amorphous SiO2 with an amorphous Al2O3 overlayer, O vacancy (charge +1; spin moment 1 μB; 2.6 Å into the amorphous Al2O3 from the interface; nearest its centre are Al at 1.8 Å, O at 2.0 Å and O at 2.3 Å) in a stack | PBEsol on HSE06 geometries (remark: atoms' shifts narrowly missed their lab check; one small model of the interface) | defect-induced initial-state Al 2p core-level shift for one atom 2.9 Å from the defect center: 1.02 eV | defect-induced initial-state O 1s core-level shift for one atom 2.9 Å from the defect center: 0.73 eV | defect-induced initial-state Al 2p core-level shift for one atom 3.0 Å from the defect center: 0.80 eV | defect-induced initial-state O 1s core-level shift for one atom 3.0 Å from the defect center: 0.10 eV | defect-induced initial-state O 1s core-level shift for one atom 3.1 Å from the defect center: 0.68 eV | defect-induced chemical shift of the oxygen 1s binding energy (initial state, one atom, lower-valued of 2 environments at 3.2 Å from the defect centre): 0.48 eV
o-phase Hf0.5Zr0.5O2(100) on an amorphous Al2O3 layer, O vacancy (charge -1; spin moment 1 μB; at the interface; nearest its centre are Al at 2.1 Å, Hf at 2.1 Å and Zr at 2.1 Å) in a stack | PBEsol on HSE06 geometries (remark: atoms' shifts narrowly missed their lab check; one small model of the interface; the alloy is an ordered stand-in) | defect-induced initial-state Al 2p core-level shift for one atom 2.1 Å from the defect center: -0.29 eV | defect-induced initial-state Hf 4f core-level shift for one atom 2.1 Å from the defect center: -0.47 eV | defect-induced initial-state Zr 3d core-level shift for one atom 2.1 Å from the defect center: -1.11 eV | defect-induced initial-state Al 2p core-level shift for one atom 2.3 Å from the defect center: -0.08 eV | defect-induced initial-state O 1s core-level shift for one atom 2.4 Å from the defect center: -0.02 eV | defect-induced initial-state O 1s core-level shift for one atom 2.5 Å from the defect center: -0.12 eV